{"compound": "In₃PSb₂", "space_group": "No. 139", "system": "under uniaxial strain of +0.8% in the [100] direction", "method": "GGA-PBE", "cell volume per atom [A^3/atom]": 27}
{"compound": "Li₃CrGe₂", "space_group": "No. 15", "method": "GGA-PBE", "cell parameter a [Å]": 8.237, "b [Å]": 5.626, "unit-cell parameter c [Å]": 8.850, "conventional-cell β [degrees]": 117.5}
{"compound": "Ni₅Cu₃In₄", "space_group": "No. 156", "method": "GGA-PBE", "remark": "doubtful: it includes the strain energy of another functional's geometry", "formation enthalpy [eV per atom]": 0.0}
{"compound": "InBAs₂", "space_group": "No. 160", "method": "PET-OMat-S (machine-learned potential)", "formation enthalpy [eV per atom]": 0.3}
{"compound": "MnNiSbI", "space_group": "No. 156", "system": "fixed FeNiSbI cell", "method": "GGA-PBEsol", "magnetic moment [μ_B/atom]": 0.7}
{"compound": "Eu₄Rh₇Pb₆", "space_group": "No. 229", "method": "PBE+U", "cell volume per atom [A^3/atom]": 23}
{"compound": "rock-salt MgSe", "space_group": "Fm-3m", "system": "+1.5% uniaxial strain along [110], other dimensions held", "method": "r²SCAN", "calculated minimum direct band gap [eV]": 3.252, "experimental value": "unstrained MgSe (zinc blende, F-43m): band gap 4.05 eV (300 K)"}
{"compound": "pyrochlore ytterbium titanate", "system": "biaxial ε_∥ = +4.5%, (001) plane", "method": "PET-OMat-S+D3(BJ) (machine-learned potential)", "elastic strain energy [meV atom⁻¹]": 53.16, "direction-averaged in-plane stress σ_ip (positive for tension) [GPa]": 15.68}
{"compound": "HfZrTi₂S₈", "space_group": "No. 6", "system": "biaxial ε_∥ = -2.4%, (001) plane", "method": "GGA-PBEsol", "remark": "doubtful", "CBM effective mass [mₑ]": 0.46}
{"compound": "Ge₄WSnO₈", "space_group": "No. 10", "method": "GGA-PBEsol", "cell parameter a [Å]": 7.037, "b [Å]": 2.990, "unit-cell parameter c [Å]": 9.033, "crystallographic density D_x [g/cm3]": 6.301, "average nearest-neighbor distance [Å]": 1.964, "conventional-cell β [degrees]": 90.49}
{"compound": "Cd2SSe", "space_group": "P3m1", "system": "+1.5% uniaxial strain along [11-20], other dimensions held", "method": "GLLB-SC", "calculated bandgap [eV]": 1.7}
{"compound": "Rb₂FeNiF₆", "space_group": "No. 160", "method": "r²SCAN", "maximum site-projected spin moment [Bohr magnetons]": 3.670}
{"compound": "Gd₂MnAlO₆", "space_group": "No. 148", "system": "at 8 GPa", "method": "PET-OMat-S (machine-learned potential)", "cell volume per atom [A^3/atom]": 11}
{"compound": "Sc₂YAlO₆", "space_group": "No. 146", "method": "revTPSS", "calculated bandgap [eV]": 4.6}
{"compound": "BaSrMn₂O₆", "space_group": "No. 187", "system": "spin-polarized, FM", "method": "SCAN", "remark": "doubtful: it includes the strain energy of another functional's geometry", "formation enthalpy [eV per atom]": -2.6}
{"compound": "PZT 50/50", "space_group": "No. 25", "system": "+3.38% [100]/[001] shear strain", "method": "mBJ", "calculated minimum direct band gap [eV]": 3.183}
{"compound": "HfCo₆Ge₄Si₂", "space_group": "No. 187", "system": "biaxial ε_∥ = -1%, (112̄0) plane", "method": "MACE-MPA-0 (machine-learned potential)", "cell volume per atom [A^3/atom]": 13}
{"compound": "rhombohedral BiAlO3", "space_group": "R3c", "method": "LAK", "remark": "doubtful: it includes the strain energy of another functional's geometry", "formation enthalpy [eV per atom]": -2.3}
{"compound": "ordered PbS₀.₂Te₀.₈", "space_group": "No. 12", "method": "GGA-PBEsol", "formation enthalpy [eV per atom]": -0.4}
{"compound": "SnGe₂O₆", "space_group": "No. 21", "system": "at 4 GPa", "method": "GGA-PBE", "CBM effective mass [mₑ]": 0.41}
{"compound": "Cu2Mn2OF6", "space_group": "Fd-3m", "method": "r²SCAN", "maximum site-projected spin moment [Bohr magnetons]": 4.400}
{"compound": "InGaPAs", "space_group": "No. 156", "system": "-2.4% biaxial strain parallel to (0001), zero out-of-plane strain", "method": "r²SCAN", "calculated bandgap [eV]": 0.4}
{"compound": "tetragonal PbTiO3", "space_group": "P4mm", "system": "-1.5% uniaxial strain along [001]", "method": "LDA", "calculated bandgap [eV]": 1.8}
{"compound": "SnSi₃CGe₃", "space_group": "No. 8", "system": "biaxial ε_∥ = +0.75%, (010) plane", "method": "PET-OMAD-S (machine-learned potential)", "cell volume per atom [A^3/atom]": 19}